Calculated properties

lithium bismuthate (R-3, #148) was studied in MACE-MPA-0 (machine-learned potential), where its elastic constant C11 equals 149.6 GPa, its elastic constant C12 equals 69.44 GPa, its elastic constant C13 equals 13.41 GPa, its elastic constant C33 equals 71.82 GPa, its elastic constant C44 equals 0.66 GPa and its highest zone-centre vibration of the computed cell equals 557.8 cm⁻¹.